{"compound": "orthorhombic B2CsO6Ta", "space_group": "Pmn21", "system": "S-on-O substitution (site 1 of 4), 1 in 24", "method": "DFT (r2SCAN)", "substitution energy [eV]": 3.4}
{"compound": "MgAgSe2O6", "space_group": "C2/m", "system": "Sb substituting for Se, 1 in 6", "method": "AM05", "remark": "doubtful: it includes the strain energy of another functional's geometry", "substitution energy [eV]": -0.2}
{"compound": "orthorhombic sodium tin bromide Na2SnBr4", "space_group": "Cmmm", "system": "Tl-on-Sn substitution, 1 in 4", "method": "hybrid DFT (HSE06)", "substitution energy [eV]": 0.5}
{"compound": "hexagonal niobium tin sulfide Nb3SnS6", "space_group": "P6322", "system": "vanadium-on-Nb substitution (site 2 of 2), 1 in 12", "method": "DFT (r2SCAN)", "substitution energy [eV]": 0.8}